Relaxed structures from a DFT study of TaAl3 (I4/mmm); D022 structure, under a constant hydrostatic pressure of 4 GPa, in shear on (001) along [010]

They can include metastable forms, forms that only their symmetry keeps from distorting, and reference structures, such as a clean host or a free molecule. Many lattices were held, and may come from another functional.

The crystal (TaAl3), relaxed in r2SCAN with the lattice free, under a hydrostatic pressure of 4 GPa:
{"group": "I4/mmm", "cell": {"a": 3.8, "c": 8.419}, "sites": [["Al", "2b", 0, 0, 0.5], ["Al", "4d", 0, 0.5, 0.25], ["Ta", "2a", 0, 0, 0]]}

The crystal (TaAl3), relaxed in r2SCAN with its shear strain held at 1.4% and its other strains free, under a hydrostatic pressure of 4 GPa:
{"group": "C2/m", "cell": {"a": 9.19, "b": 3.799, "c": 3.8, "beta": 113.62}, "sites": [["Al", "2b", 0, 0.5, 0], ["Al", "4i", 0.25, 0.5, 0.7495], ["Ta", "2c", 0, 0, 0.5]]}

The crystal (TaAl3), relaxed in r2SCAN with its shear strain held at 3.5% and its other strains free, under a hydrostatic pressure of 4 GPa:
{"group": "C2/m", "cell": {"a": 9.129, "b": 3.797, "c": 3.803, "beta": 112.6}, "sites": [["Al", "2b", 0, 0.5, 0], ["Al", "4i", 0.25, 0.5, 0.7487], ["Ta", "2c", 0, 0, 0.5]]}

The crystal (TaAl3), relaxed in r2SCAN with its shear strain held at 7% and its other strains free, under a hydrostatic pressure of 4 GPa:
{"group": "C2/m", "cell": {"a": 9.048, "b": 3.788, "c": 3.81, "beta": 110.85}, "sites": [["Al", "2b", 0, 0.5, 0], ["Al", "4i", 0.2498, 0.5, 0.7472], ["Ta", "2c", 0, 0, 0.5]]}

The crystal (TaAl3), relaxed in r2SCAN with its shear strain held at 10.5% and its other strains free, under a hydrostatic pressure of 4 GPa:
{"group": "C2/m", "cell": {"a": 8.994, "b": 3.774, "c": 3.825, "beta": 109.09}, "sites": [["Al", "2b", 0, 0.5, 0], ["Al", "4i", 0.2494, 0.5, 0.7455], ["Ta", "2c", 0, 0, 0.5]]}

The crystal (TaAl3), relaxed in r2SCAN with its shear strain held at 14% and its other strains free, under a hydrostatic pressure of 4 GPa:
{"group": "C2/m", "cell": {"a": 8.965, "b": 3.756, "c": 3.842, "beta": 107.29}, "sites": [["Al", "2b", 0, 0.5, 0], ["Al", "4i", 0.2488, 0.5, 0.7434], ["Ta", "2c", 0, 0, 0.5]]}

The crystal (TaAl3), relaxed in r2SCAN with its shear strain held at 17.5% and its other strains free, under a hydrostatic pressure of 4 GPa:
{"group": "C2/m", "cell": {"a": 8.958, "b": 3.733, "c": 3.865, "beta": 105.49}, "sites": [["Al", "2b", 0, 0.5, 0], ["Al", "4i", 0.2479, 0.5, 0.7409], ["Ta", "2c", 0, 0, 0.5]]}

The crystal (TaAl3), relaxed in r2SCAN with its shear strain held at 21% and its other strains free, under a hydrostatic pressure of 4 GPa:
{"group": "C2/m", "cell": {"a": 8.973, "b": 3.702, "c": 3.895, "beta": 103.72}, "sites": [["Al", "2b", 0, 0.5, 0], ["Al", "4i", 0.2472, 0.5, 0.7391], ["Ta", "2c", 0, 0, 0.5]]}

The crystal (TaAl3), relaxed in r2SCAN with its shear strain held at 24.5% and its other strains free, under a hydrostatic pressure of 4 GPa:
{"group": "C2/m", "cell": {"a": 9.003, "b": 3.666, "c": 3.933, "beta": 101.99}, "sites": [["Al", "2d", 0, 0.5, 0.5], ["Al", "4i", 0.2464, 0.5, 0.2371], ["Ta", "2a", 0, 0, 0]]}

The crystal (TaAl3), relaxed in r2SCAN with its shear strain held at 28% and its other strains free, under a hydrostatic pressure of 4 GPa:
{"group": "C2/m", "cell": {"a": 9.049, "b": 3.63, "c": 3.971, "beta": 100.27}, "sites": [["Al", "2d", 0, 0.5, 0.5], ["Al", "4i", 0.2455, 0.5, 0.235], ["Ta", "2a", 0, 0, 0]]}

The crystal (TaAl3), relaxed in r2SCAN with its shear strain held at 31.5% and its other strains free, under a hydrostatic pressure of 4 GPa:
{"group": "C2/m", "cell": {"a": 9.107, "b": 3.585, "c": 4.015, "beta": 98.61}, "sites": [["Al", "2d", 0, 0.5, 0.5], ["Al", "4i", 0.2445, 0.5, 0.2333], ["Ta", "2a", 0, 0, 0]]}

The crystal (TaAl3), relaxed in r2SCAN with its shear strain held at 33.25% and its other strains free, under a hydrostatic pressure of 4 GPa:
{"group": "C2/m", "cell": {"a": 9.145, "b": 3.507, "c": 4.092, "beta": 98.13}, "sites": [["Al", "2d", 0, 0.5, 0.5], ["Al", "4i", 0.2446, 0.5, 0.2341], ["Ta", "2a", 0, 0, 0]]}

The crystal (TaAl3), relaxed in r2SCAN with its shear strain held at 32.37% and its other strains free, under a hydrostatic pressure of 4 GPa:
{"group": "C2/m", "cell": {"a": 9.123, "b": 3.56, "c": 4.041, "beta": 98.29}, "sites": [["Al", "2d", 0, 0.5, 0.5], ["Al", "4i", 0.2444, 0.5, 0.2333], ["Ta", "2a", 0, 0, 0]]}

The crystal (TaAl3), relaxed in r2SCAN with its shear strain held at 29.97% and its other strains free, under a hydrostatic pressure of 4 GPa:
{"group": "C2/m", "cell": {"a": 9.08, "b": 3.605, "c": 3.996, "beta": 99.34}, "sites": [["Al", "2d", 0, 0.5, 0.5], ["Al", "4i", 0.245, 0.5, 0.2341], ["Ta", "2a", 0, 0, 0]]}

The crystal (TaAl3), relaxed in PBEsol with the lattice free, under a hydrostatic pressure of 4 GPa:
{"group": "I4/mmm", "cell": {"a": 3.796, "c": 8.424}, "sites": [["Al", "2b", 0, 0, 0.5], ["Al", "4d", 0, 0.5, 0.25], ["Ta", "2a", 0, 0, 0]]}

The crystal (TaAl3), relaxed in PBEsol with its shear strain held at 1.4% and its other strains free, under a hydrostatic pressure of 4 GPa:
{"group": "C2/m", "cell": {"a": 9.193, "b": 3.796, "c": 3.797, "beta": 113.59}, "sites": [["Al", "2b", 0, 0.5, 0], ["Al", "4i", 0.25, 0.5, 0.7495], ["Ta", "2c", 0, 0, 0.5]]}

The crystal (TaAl3), relaxed in PBEsol with its shear strain held at 3.5% and its other strains free, under a hydrostatic pressure of 4 GPa:
{"group": "C2/m", "cell": {"a": 9.132, "b": 3.793, "c": 3.799, "beta": 112.57}, "sites": [["Al", "2b", 0, 0.5, 0], ["Al", "4i", 0.2499, 0.5, 0.7487], ["Ta", "2c", 0, 0, 0.5]]}

The crystal (TaAl3), relaxed in PBEsol with its shear strain held at 7% and its other strains free, under a hydrostatic pressure of 4 GPa:
{"group": "C2/m", "cell": {"a": 9.051, "b": 3.784, "c": 3.808, "beta": 110.83}, "sites": [["Al", "2b", 0, 0.5, 0], ["Al", "4i", 0.2497, 0.5, 0.7471], ["Ta", "2c", 0, 0, 0.5]]}

The crystal (TaAl3), relaxed in PBEsol with its shear strain held at 10.5% and its other strains free, under a hydrostatic pressure of 4 GPa:
{"group": "C2/m", "cell": {"a": 8.998, "b": 3.769, "c": 3.823, "beta": 109.06}, "sites": [["Al", "2b", 0, 0.5, 0], ["Al", "4i", 0.2493, 0.5, 0.7453], ["Ta", "2c", 0, 0, 0.5]]}

The crystal (TaAl3), relaxed in PBEsol with its shear strain held at 14% and its other strains free, under a hydrostatic pressure of 4 GPa:
{"group": "C2/m", "cell": {"a": 8.968, "b": 3.75, "c": 3.843, "beta": 107.28}, "sites": [["Al", "2b", 0, 0.5, 0], ["Al", "4i", 0.2486, 0.5, 0.743], ["Ta", "2c", 0, 0, 0.5]]}

The crystal (TaAl3), relaxed in PBEsol with its shear strain held at 17.5% and its other strains free, under a hydrostatic pressure of 4 GPa:
{"group": "C2/m", "cell": {"a": 8.965, "b": 3.724, "c": 3.868, "beta": 105.49}, "sites": [["Al", "2b", 0, 0.5, 0], ["Al", "4i", 0.2476, 0.5, 0.7406], ["Ta", "2c", 0, 0, 0.5]]}

The crystal (TaAl3), relaxed in PBEsol with its shear strain held at 21% and its other strains free, under a hydrostatic pressure of 4 GPa:
{"group": "C2/m", "cell": {"a": 8.977, "b": 3.691, "c": 3.902, "beta": 103.74}, "sites": [["Al", "2b", 0, 0.5, 0], ["Al", "4i", 0.2468, 0.5, 0.7385], ["Ta", "2c", 0, 0, 0.5]]}

The crystal (TaAl3), relaxed in PBEsol with its shear strain held at 24.5% and its other strains free, under a hydrostatic pressure of 4 GPa:
{"group": "C2/m", "cell": {"a": 9.006, "b": 3.652, "c": 3.944, "beta": 102.05}, "sites": [["Al", "2d", 0, 0.5, 0.5], ["Al", "4i", 0.2458, 0.5, 0.2363], ["Ta", "2a", 0, 0, 0]]}

The crystal (TaAl3), relaxed in PBEsol with its shear strain held at 31.5% and its other strains free, under a hydrostatic pressure of 4 GPa:
{"group": "C2/m", "cell": {"a": 9.108, "b": 3.531, "c": 4.068, "beta": 98.93}, "sites": [["Al", "2d", 0, 0.5, 0.5], ["Al", "4i", 0.2441, 0.5, 0.2332], ["Ta", "2a", 0, 0, 0]]}

The crystal (TaAl3), relaxed in PBEsol with its shear strain held at 28% and its other strains free, under a hydrostatic pressure of 4 GPa:
{"group": "C2/m", "cell": {"a": 9.049, "b": 3.609, "c": 3.99, "beta": 100.38}, "sites": [["Al", "2d", 0, 0.5, 0.5], ["Al", "4i", 0.2449, 0.5, 0.2342], ["Ta", "2a", 0, 0, 0]]}

The crystal (TaAl3), relaxed in RPBE with the lattice free, under a hydrostatic pressure of 4 GPa:
{"group": "I4/mmm", "cell": {"a": 3.844, "c": 8.523}, "sites": [["Al", "2b", 0, 0, 0.5], ["Al", "4d", 0, 0.5, 0.25], ["Ta", "2a", 0, 0, 0]]}

The crystal (TaAl3), relaxed in RPBE with its shear strain held at 1.4% and its other strains free, under a hydrostatic pressure of 4 GPa:
{"group": "C2/m", "cell": {"a": 9.303, "b": 3.843, "c": 3.845, "beta": 113.61}, "sites": [["Al", "2b", 0, 0.5, 0], ["Al", "4i", 0.25, 0.5, 0.7495], ["Ta", "2c", 0, 0, 0.5]]}

The crystal (TaAl3), relaxed in RPBE with its shear strain held at 3.5% and its other strains free, under a hydrostatic pressure of 4 GPa:
{"group": "C2/m", "cell": {"a": 9.24, "b": 3.841, "c": 3.847, "beta": 112.59}, "sites": [["Al", "2b", 0, 0.5, 0], ["Al", "4i", 0.2499, 0.5, 0.7486], ["Ta", "2c", 0, 0, 0.5]]}

The crystal (TaAl3), relaxed in RPBE with its shear strain held at 7% and its other strains free, under a hydrostatic pressure of 4 GPa:
{"group": "C2/m", "cell": {"a": 9.159, "b": 3.832, "c": 3.857, "beta": 110.85}, "sites": [["Al", "2b", 0, 0.5, 0], ["Al", "4i", 0.2497, 0.5, 0.747], ["Ta", "2c", 0, 0, 0.5]]}

The crystal (TaAl3), relaxed in RPBE with its shear strain held at 10.5% and its other strains free, under a hydrostatic pressure of 4 GPa:
{"group": "C2/m", "cell": {"a": 9.104, "b": 3.817, "c": 3.873, "beta": 109.09}, "sites": [["Al", "2b", 0, 0.5, 0], ["Al", "4i", 0.2493, 0.5, 0.7452], ["Ta", "2c", 0, 0, 0.5]]}

The crystal (TaAl3), relaxed in RPBE with its shear strain held at 14% and its other strains free, under a hydrostatic pressure of 4 GPa:
{"group": "C2/m", "cell": {"a": 9.073, "b": 3.797, "c": 3.895, "beta": 107.32}, "sites": [["Al", "2b", 0, 0.5, 0], ["Al", "4i", 0.2486, 0.5, 0.7429], ["Ta", "2c", 0, 0, 0.5]]}

The crystal (TaAl3), relaxed in RPBE with its shear strain held at 17.5% and its other strains free, under a hydrostatic pressure of 4 GPa:
{"group": "C2/m", "cell": {"a": 9.07, "b": 3.771, "c": 3.921, "beta": 105.54}, "sites": [["Al", "2b", 0, 0.5, 0], ["Al", "4i", 0.2476, 0.5, 0.7403], ["Ta", "2c", 0, 0, 0.5]]}

The crystal (TaAl3), relaxed in RPBE with its shear strain held at 21% and its other strains free, under a hydrostatic pressure of 4 GPa:
{"group": "C2/m", "cell": {"a": 9.083, "b": 3.737, "c": 3.957, "beta": 103.8}, "sites": [["Al", "2b", 0, 0.5, 0], ["Al", "4i", 0.2468, 0.5, 0.7381], ["Ta", "2c", 0, 0, 0.5]]}

The crystal (TaAl3), relaxed in RPBE with its shear strain held at 24.5% and its other strains free, under a hydrostatic pressure of 4 GPa:
{"group": "C2/m", "cell": {"a": 9.113, "b": 3.7, "c": 3.997, "beta": 102.09}, "sites": [["Al", "2d", 0, 0.5, 0.5], ["Al", "4i", 0.2459, 0.5, 0.2358], ["Ta", "2a", 0, 0, 0]]}

The crystal (TaAl3), relaxed in RPBE with its shear strain held at 31.5% and its other strains free, under a hydrostatic pressure of 4 GPa:
{"group": "C2/m", "cell": {"a": 9.218, "b": 3.586, "c": 4.116, "beta": 98.93}, "sites": [["Al", "2d", 0, 0.5, 0.5], ["Al", "4i", 0.2441, 0.5, 0.2325], ["Ta", "2a", 0, 0, 0]]}

The crystal (TaAl3), relaxed in RPBE with its shear strain held at 28% and its other strains free, under a hydrostatic pressure of 4 GPa:
{"group": "C2/m", "cell": {"a": 9.158, "b": 3.659, "c": 4.041, "beta": 100.41}, "sites": [["Al", "2d", 0, 0.5, 0.5], ["Al", "4i", 0.2449, 0.5, 0.2337], ["Ta", "2a", 0, 0, 0]]}
